Computed values

## InAl3As4 [P-43m], interstitial Mg, an ordered alloy
DD-RSH-CAM results
remark: the guest may have taken a host atom's site
distance from the Mg atom to its nearest neighbour, As (charge 0): 2.44 Å